Computed values

| crystal | symmetry | case | method | result |
|---|---|---|---|---|
| hexagonal TiAu2 | P6/mmm | - | MACE-MPA-0 (machine-learned potential) | elastic modulus C44 18.05 GPa; VRH Poisson's ratio 0.384; speed of sound (longitudinal, polycrystalline) 3.689 km s⁻¹; S-wave velocity of the polycrystalline material 1.604 km s⁻¹; Debye temperature from elastic constants 208.6 K |
| tetragonal BaAuSeF | P4/nmm | - | DFT (LDA) | directionally averaged hole effective mass (harmonic mean) 0.391 m_e; arithmetic mean of the Voigt and Reuss shear moduli 23.17 GPa; Hill-averaged Young's modulus 63.46 GPa; elastic modulus C11 138.4 GPa; elastic modulus C12 53.95 GPa |
| Y2CoPdC | P4/mmm | +2% biaxial strain in the (001) plane | SevenNet-0 (machine-learned potential) | strain energy 10.04 meV per atom; average in-plane stress (tensile positive) 4.362 GPa |
| tetragonal MnRhCoAl | P42/mmc | - | MACE-MPA-0 (machine-learned potential) | energy relative to the ordered F-43m structure 25.69 meV per atom |